Calculated properties

formula	symmetry	system	theory	result
Ta3Nb4Co6	R-3m, #166	-	r2SCAN	logarithmic volume derivative of the magnetic moment 7.35; bulk modulus 176 GPa
FePt3Cu2	Cmmm	-	r2SCAN	ħω_p 3.68 eV; √⟨v_F²⟩ 4.33 ×10⁵ m/s; ρ0λ product 17.5 ×10⁻¹⁶ Ω m²; minimum plasma frequency 3.11 eV; maximum plasma frequency 4.10 eV; resistivity–mean free path product along the best axis 14.7 ×10⁻¹⁶ Ω m²
ZnAu2F8	P4/mcc, #124	-	r2SCAN	energy spacing of the two uppermost valence bands 0.00 eV
V6MnRu5	Immm, #71	-	r2SCAN	principal EFG component Vzz at the Mn site -1.22 ×10²¹ V/m²; ηQ(Mn) 0.24; magnitude of the Mn quadrupole coupling constant 9.76 MHz; highest Mn NQR frequency 2.90 MHz
Y10Sn3As3	P-62m, #189	-	r2SCAN	ħω_p 1.84 eV; √⟨v_F²⟩ 2.53 ×10⁵ m/s; ρ0λ product 39.0 ×10⁻¹⁶ Ω m²; minimum plasma frequency 1.74 eV; maximum plasma frequency 2.03 eV; resistivity–mean free path product along the best axis 34.5 ×10⁻¹⁶ Ω m²
Hf2Ni2Cu2InAl	P-4m2, #115	-	r2SCAN	spectral width of the hyperbolic regime 0.00 eV; average imaginary part of the interband relative permittivity (800–2500 nm) 31
C15H20O3	P-1, #2	-	r2SCAN+rVV10	formation energy from the elements -0.2 eV/atom
WCrCoIr	Pmmm, #47	193Ir Mössbauer resonance	r2SCAN	δ(Ir) relative to metallic Ir 1.60 mm/s
Ir2MnAl	P4/mmm, #123	-	r2SCAN	formation energy from the elements -0.7 eV/atom
LaNiAuAl5	Imm2, #44	-	r2SCAN	Ni–Al nearest-neighbor distance 2.27 Å; Au–Al nearest-neighbor distance 2.47 Å; La–Ni nearest-neighbor distance 3.21 Å
Cs2UBr2F4	Immm, #71	-	r2SCAN+U	distance to the convex hull 127 meV/atom; density 4.57 g/cm^3
Cu3Fe4(PO4)6	P-1, #2	-	r2SCAN+U	P–O nearest-neighbor distance 1.50 Å; Fe–O nearest-neighbor distance 1.85 Å; Cu–O nearest-neighbor distance 1.90 Å